Simulation summary

| compound | symmetry | case | method | remark | result |
|---|---|---|---|---|---|
| wurtzite AlN | P63mc | Be on Al's site next to Zn on Al's site, charge +1, spin 3/2, about Cs symmetry, nucleus: Al with 4 N at 1.87 to 1.90 Å, 1.89 Å from the atom with the most spin, mean of 2 alike | DD-PBE0 on HSE06 geometries | a lower, rearranged state exists; a state with opposed spins is lower; the ground state is unsure; the isotropic part lacks core polarization | ²⁷Al isotropic hyperfine coupling constant -9.04 MHz; ²⁷Al dipolar hyperfine coupling b (A_∥ = a_iso + 2b) 0.37 MHz |
| gas-phase abstraction reaction of O atoms with Al(C2H5)3 to give Al(C2H4)(C2H5)2 and OH | - | - | ωB97X-D3(BJ) | - | Hirshfeld charge of Al in the first product 0.48 e; O–H internuclear separation for the new bond in the second-listed product 0.98 Å; Mayer bond index for the O-H bond formed in the second product 0.99; Hirshfeld atomic charge of O in the second reaction product -0.17 e |